Simulation summary

## Ba₂Ti₅O₉ (P4/mmm), neutral V_O center (site 3 of 4), 32-site supercell
r2SCAN+D3(BJ)-ATM results
near-Fermi-level density of states (DOS, window half-width ≈ 0.4 eV): 0.356 states/eV per atom